{"compound": "a-SiC:H with 42 at.% H (modeled as Si40C44H60)", "system": "reaction Si-Si + HF → Si-F + H-Si of one molecule with one Si-Si bond, at one 2.48 Å bond picked as typical, with the attacked Si bonded to 3 C and 1 Si, and the leaving Si to 3 C and 1 Si at angles of 99°, 107° and 110° to the bond, in the product", "method": "r²SCAN+rVV10", "remark": "the glass is a bond-switching model", "separation between the attacked Si and the departing Si [Å]": 3.61, "separation between the Si under attack and the incoming molecule's F [Å]": 1.64, "F(molecule)–H(transferred) distance [Å]": 3.60, "distance between the leaving Si and the transferred H [Å]": 1.44}
{"compound": "a-SiO_x with x = 1.5 (simulation cell: Si44O66)", "system": "reaction Si-Si + NH3 → Si-NH2 + H-Si of one molecule with one Si-Si bond, at one 2.34 Å bond picked as typical, with the attacked Si bonded to 2 O and 2 Si, and the leaving Si to 4 Si at angles of 96°, 97° and 104° to the bond, in the product", "method": "r²SCAN+rVV10", "remark": "the glass is a bond-switching model", "separation between the attacked Si and the departing Si [Å]": 3.64, "separation between the Si under attack and the incoming molecule's N [Å]": 1.75, "N(molecule)–H(transferred) distance [Å]": 4.22, "distance between the leaving Si and the transferred H [Å]": 1.50}
{"compound": "amorphous H12Si108 (a-Si:H, 10 at.% H)", "system": "reaction Si-Si + NH3 → Si-NH2 + H-Si of one molecule with one Si-Si bond, at one 2.45 Å bond picked for a low product, with the attacked Si bonded to 1 H and 3 Si, and the leaving Si to 4 Si at angles of 109°, 119° and 122° to the bond, with the molecule beside it, before it reacts", "method": "r²SCAN+rVV10", "remark": "a learned potential made the glass; other bonds change too", "separation between the attacked Si and the departing Si [Å]": 2.47, "separation between the Si under attack and the incoming molecule's N [Å]": 3.64, "N(molecule)–H(transferred) distance [Å]": 1.02, "distance between the leaving Si and the transferred H [Å]": 5.87}
{"compound": "amorphous hydrogenated silicon-rich nitride (SiN:H) with 13 atomic percent hydrogen (simulation cell Si52N56H16)", "system": "reaction Si-Si + H2O → Si-OH + H-Si of one molecule with one Si-Si bond, at one 2.6 Å bond picked for a low transition state, with the attacked Si bonded to 2 N and 2 Si, and the leaving Si to 1 N and 3 Si at angles of 109°, 112° and 126° to the bond, in the product", "method": "r²SCAN+rVV10", "remark": "the glass is a bond-switching model", "separation between the attacked Si and the departing Si [Å]": 3.30, "separation between the Si under attack and the incoming molecule's O [Å]": 1.68, "O(molecule)–H(transferred) distance [Å]": 2.17, "distance between the leaving Si and the transferred H [Å]": 1.48}